Simulation summary

| Formula | Space group | Case | Theory | Result |
|---|---|---|---|---|
| Pd3AuSn2Sb6(0001) surface | R-3 | thickness t = 11.3 Å | DFT (r2SCAN) | surface energy 0.6 J/m2 |
| rock-salt GaN | - | Cl-on-N substitution (Cl_N), 1/27 substitution | DFT (r2SCAN) | lattice constant a 4.271 Å; mean distance from the doped site to its 6 nearest neighbours 2.363 Å; change in volume per atom 3.916 % |
| YSc4In3N8 | P2/m | P-on-N substitution (P_N) (next to 4 In and 2 Sc), 1/16 substitution | HISS | calculated widest gap near the Fermi level 2.067 eV; calculated gap between filled and empty levels 2.067 eV |
| AgSnBi | F-43m | neutral Sn on the Ag site (Sn_Ag), relative to the pure elements, supercell of 24 atoms | PET-MAD-S 1.6 (machine-learned potential) | defect formation energy 0.5 eV |